* amorphous Ga2O3 on monolayer WSe2: DFT-r2SCAN (remark: a learned potential made the glass; this method failed its lab check) dielectric film density 4.987 g cm⁻³, ε<sub>∞</sub> of the gate dielectric 3.396